First-principles data

r²SCAN+rVV10 gives intermetallic BaMnAl$_{3}$ (Pm-3m, cubic) an average DOS within approximately ±0.4 eV of the Fermi level of 0.364 states/eV per atom. HSEsol gives Ni$_{6}$BSi$_{2}$ (P31m, trigonal) an average DOS within approximately ±0.4 eV of the Fermi level of 0.278 states/eV per atom. r²SCAN+SOC predicts that $\mathrm{Y_{Ti}}$ in L12 TiPt$_{3}$ (Pm-3m, cubic) (substitution level 1/8) has an average DOS within approximately ±0.4 eV of the Fermi level of 0.444 states/eV per atom. DFT-PBEsol gives neutral $\mathrm{Va_{Cr}}$ in chromium platinum arsenide CrPt$_{5}$As (P4/mmm, tetragonal) (28-site supercell) an average DOS within approximately ±0.4 eV of the Fermi level of 0.751 states/eV per atom, a spin polarisation near the Fermi level of 56.02 %, a total spin moment per cell of 7.897 μB and a largest local spin magnetic moment μ$_{spin}$ of 2.671 μB. DFT (LDA) predicts that CaTi2O4 (Cmcm) has an average DOS within approximately ±0.4 eV of the Fermi level of 0.428 states/eV per atom. hybrid DFT (HSE06) predicts that $\mathrm{Cd_{In}}$ in intermetallic YCo$_{2}$In (Pmma, orthorhombic) (substitution level 1/8) has an average DOS within approximately ±0.4 eV of the Fermi level of 0.324 states/eV per atom, a spin polarisation near the Fermi level of 22.73 %, a total spin moment per cell of 29.81 μB and a largest local spin magnetic moment μ$_{spin}$ of 2.156 μB. DFT-PBEsol gives Sn substituting for In (next to 4 N) in In3AlN3P (P3m1) (1 in 12) an average DOS within approximately ±0.4 eV of the Fermi level of 0.142 states/eV per atom. hybrid DFT (HSE06) gives the nickel gold oxide Ni$_{3}$AuO (Pm-3m, cubic) an average DOS within approximately ±0.4 eV of the Fermi level of 0.390 states/eV per atom. DFT-PBEsol gives intermetallic Y$_{4}$AuAg$_{3}$ (P4/mmm, tetragonal) an average DOS within approximately ±0.4 eV of the Fermi level of 0.770 states/eV per atom. r²SCAN+SOC predicts that neutral $\mathrm{Va_{Ba}}$ in intermetallic Ba$_{2}$RhIr$_{3}$Sn$_{4}$ (P-4m2, tetragonal) (30-site supercell) has an average DOS within approximately ±0.4 eV of the Fermi level of 0.568 states/eV per atom. DFT (r2SCAN) predicts that Se substituting for O (next to 1 Mo) in VMoO5 (Cm) (1 in 20) has an average DOS within approximately ±0.4 eV of the Fermi level of 0.312 states/eV per atom. DFT-PBEsol gives Pt substituting for Ag (next to 12 Ag) in Ag3Cu2 (R-3m) (1 in 21) an average DOS within approximately ±0.4 eV of the Fermi level of 0.284 states/eV per atom. r²SCAN+D3(BJ) gives intermetallic Ca$_{4}$MgAg$_{3}$ (P4/mmm, tetragonal) an average DOS within approximately ±0.4 eV of the Fermi level of 0.696 states/eV per atom. rVV10 gives Hf4ZrSe8Te2 (P3m1) an average DOS within approximately ±0.4 eV of the Fermi level of 0.231 states/eV per atom. hybrid DFT (HSE06) predicts that $\mathrm{Zn_{Ag}}$ in intermetallic TbAgCu$_{4}$ (F-43m, cubic) (substitution level 1/4) has an average DOS within approximately ±0.4 eV of the Fermi level of 0.683 states/eV per atom, a spin polarisation near the Fermi level of -48.29 %, a total spin moment per cell of 24.49 μB and a largest local spin magnetic moment μ$_{spin}$ of 6.037 μB. BEEF-vdW predicts that $\mathrm{Ta_{Zr}}$ in ordered Zr$_{0.5}$Ti$_{0.5}$MoSi$_{2}$ (Pmm2, orthorhombic) (substitution level 1/4) has an average DOS within approximately ±0.4 eV of the Fermi level of 0.621 states/eV per atom. HSE12s gives intermetallic ZrCoNiIn (F-43m, cubic) an average DOS within approximately ±0.4 eV of the Fermi level of 0.257 states/eV per atom, a spin polarisation near the Fermi level of 5.59 % and a largest local spin magnetic moment μ$_{spin}$ of 1.875 μB. DFT-PBEsol gives a neutral Mn vacancy in LaMn2Rh3 (P6/mmm) (36-atom cell) an average DOS within approximately ±0.4 eV of the Fermi level of 0.803 states/eV per atom, a spin polarisation near the Fermi level of 11.62 %, a total spin moment per cell of 36.9 μB and a largest local spin magnetic moment μ$_{spin}$ of 3.204 μB. DFT-PBEsol predicts that $\mathrm{Al_{Ti}}$ (14-fold site) in ω-titanium (substitution level 1/36) has an average DOS within approximately ±0.4 eV of the Fermi level of 1.106 states/eV per atom. r²SCAN+SOC gives $\mathrm{Al_{Ge}}$ in ordered Hf$_{0.5}$Ti$_{4.5}$Ge$_{3}$ (P312, trigonal) (substitution level 1/12) an average DOS within approximately ±0.4 eV of the Fermi level of 0.670 states/eV per atom. DFT-PBEsol predicts that neutral $\mathrm{Va_{Ti}}$ (site 1 of 3) in titanium oxide Ti$_{5}$O (C2/c, monoclinic) (36-site supercell) has an average DOS within approximately ±0.4 eV of the Fermi level of 0.934 states/eV per atom. hybrid DFT (HSE06) predicts that Pt3NiAl5 (P3m1) has an average DOS within approximately ±0.4 eV of the Fermi level of 0.385 states/eV per atom. hybrid DFT (HSE06) predicts that CrB-type scandium monosilicide has an average DOS within approximately ±0.4 eV of the Fermi level of 0.391 states/eV per atom. PBEsol+U predicts that YSi3 (I4/mmm) has an average DOS within approximately ±0.4 eV of the Fermi level of 0.369 states/eV per atom. TM gives $\mathrm{Mn_{Co}}$ in intermetallic Co$_{2}$FeAl (Fm-3m, cubic) (substitution level 1/16) an average DOS within approximately ±0.4 eV of the Fermi level of 0.394 states/eV per atom, a spin polarisation near the Fermi level of 3.76 %, a total spin moment per cell of 43.08 μB and a largest local spin magnetic moment μ$_{spin}$ of 2.998 μB. vdW-DF2 predicts that neutral $\mathrm{Pt_{Hf}}$ in intermetallic Hf$_{2}$MoPt (P4/mmm, tetragonal) (32-site supercell) has an average DOS within approximately ±0.4 eV of the Fermi level of 0.706 states/eV per atom. r²SCAN+SOC predicts that $\mathrm{B_{C}}$ in Hf$_{2}$CSb (R-3m, rhombohedral) (substitution level 1/7) has an average DOS within approximately ±0.4 eV of the Fermi level of 0.510 states/eV per atom. DFT (r2SCAN) predicts that $\mathrm{Bi_{Te}}$ (next to 4 Ag and 2 Sb) in Ag$_{3}$SbTe$_{4}$ (C2/m, monoclinic) (substitution level 1/12) has an average DOS within approximately ±0.4 eV of the Fermi level of 0.411 states/eV per atom. rev-vdW-DF2 predicts that intermetallic Au$_{4}$Sn$_{3}$ (I-43d, cubic) has an average DOS within approximately ±0.4 eV of the Fermi level of 0.362 states/eV per atom. GAM predicts that intermetallic Fe$_{3}$CoPt$_{2}$Ni$_{2}$ (Pmmm, orthorhombic) has an average DOS within approximately ±0.4 eV of the Fermi level of 0.791 states/eV per atom, a spin polarisation near the Fermi level of -67.23 % and a largest local spin magnetic moment μ$_{spin}$ of 3.085 μB. DFT (LDA) gives neutral $\mathrm{Y_{i}}$ in intermetallic YGa$_{3}$ (Pm-3m, cubic) (32-site supercell) an average DOS within approximately ±0.4 eV of the Fermi level of 0.419 states/eV per atom. hybrid DFT (HSE06) gives intermetallic ScCoIn$_{5}$ (P4/mmm, tetragonal) an average DOS within approximately ±0.4 eV of the Fermi level of 0.303 states/eV per atom.